| compound | space group | system | method | remark | formation energy [eV] |
|---|---|---|---|---|---|
| tetragonal Ti$_{5}$MoCo$_{4}$ | P4/mmm | neutral titanium vacancy (site 1 of 3), 40-atom cell, μ$_{i}$ = μ$_{i}$(pure element) | DFT (PBEsol) | - | 2.5 |
| Ga2Al5As7 | R3m | neutral As vacancy (site 2 of 7), 42-atom cell, from the pure elements | AM05 | doubtful: it includes the strain energy of another functional's geometry | 3.2 |
| Ca4Ag3Bi8 | P-4m2 | neutral Ag vacancy (site 3 of 3), 30-atom cell, from the pure elements | PET-OMAD-S (machine-learned potential) | - | 0.5 |
| LaCu4AsP2 | P4/nmm | neutral Cu interstitial, 32-atom cell, from the pure elements | DFT (r2SCAN) | - | 1.0 |
| rhombohedral K$_{2}$PbCr$_{2}$O$_{8}$ | R-3m | neutral chromium vacancy, 26-atom cell, μ$_{i}$ = μ$_{i}$(pure element) | DFT (PBEsol) | - | 10.5 |
| triclinic Ba$_{2}$GaAsO | P-1 | neutral arsenic vacancy, 30-atom cell, μ$_{i}$ = μ$_{i}$(pure element) | DFT (PBEsol) | - | 2.8 |
| cubic Ta$_{3}$W$_{5}$ | Im-3m | neutral tungsten-on-tantalum antisite defect, 32-atom supercell, W-rich conditions | hybrid DFT (HSE06) | doubtful: it includes the strain energy of another functional's geometry | -0.2 |
| In3AlP2Sb2 | Fmm2 | neutral In-on-Al antisite, 32-atom cell, from the pure elements | DFT (r2SCAN) | - | 0.4 |
| monoclinic Sc$_{6}$Sb$_{5}$Se | C2/m | neutral scandium vacancy (site 1 of 2), 36-atom cell, μ$_{i}$ = μ$_{i}$(pure element) | MACE-MPA-0 (machine-learned potential) | - | 2.6 |
| orthorhombic In$_{3}$Se$_{2}$ | Fdd2 | neutral selenium-on-indium antisite defect (5-fold site), 30-atom supercell, In-rich conditions | hybrid DFT (HSE06) | doubtful: it includes the strain energy of another functional's geometry | 0.7 |
| trigonal SrCaAg$_{2}$As$_{2}$ | P-3m1 | neutral arsenic self-interstitial, 24-atom cell, μ$_{i}$ = μ$_{i}$(pure element) | DFT (r2SCAN) | - | 1.8 |
| Fe4Pt4Ni5 | P-1 | neutral Fe vacancy, 26-atom cell, from the pure elements | hybrid DFT (HSE06) | doubtful: it includes the strain energy of another functional's geometry | 2.1 |